{"compound": "LiAgIn₂Se₃Te", "space_group": "P1", "method": "PBEsol", "bulk modulus [GPa]": 38}
{"compound": "MgAg₂SnSe₄", "space_group": "P4̄2m", "system": "under uniaxial strain of +3% in the [001] direction", "method": "r2SCAN", "remark": "without LO-TO splitting", "highest zone-center phonon frequency [cm⁻¹]": 292}
{"compound": "GaInNAs", "space_group": "Pmn2₁", "system": "ε_biax = -1% in the (001) plane", "method": "MS1", "density of states within about 0.2 eV of the Fermi level [states/eV per atom]": 0.022, "energy relative to the unstrained cell [meV/atom]": 1.552, "mean in-plane stress, positive in tension [GPa]": -1.283}
{"compound": "Cd3Se2Te", "space_group": "Imm2", "method": "HSE06", "formation energy [eV per atom]": -0.70}